With r2SCAN ΔSCF on r2SCAN+rVV10 geometries, we obtain for a surface Co atom (bonded to 9 Co, and to 2 C and Co of the adsorbate; 0.3 Å above the adsorbate-free surface's top heavy atom) beside reacted CoCp2 (split into C10H8Co (on Co) and 2 × H (on Co)) on bare (0001)-oriented cobalt surface (adsorption density 1.19 nm⁻²) (remark: its lab check passed, but had no case like this; its calibration, in a metal, may not carry over; other products may be lower; about the mean of a spin-split line) a Co 2p3/2 core-level binding energy (CLBE, Fermi-level reference, aligned to one measured peak) of 778.22 eV.

With RPBE ΔSCF on r2SCAN+rVV10 geometries, we obtain for a surface Co atom (bonded to 7 Si, and to Si of the adsorbate; 0.4 Å below the adsorbate-free surface's top heavy atom) beside reacted SiHCl3 (split into Cl2Si (on Co and Si), H (on Si) and Cl (on Co and Si)) on pristine CoSi<sub>2</sub>(111) terminated by a complete Si–Co–Si triple layer (adsorption density 0.91 nm⁻²) (remark: its lab check passed, but had no case like this; its calibration, in a metal, may not carry over; other products may be lower) a Co 2p3/2 core-level binding energy (CLBE, Fermi-level reference, aligned to one measured peak) of 778.95 eV.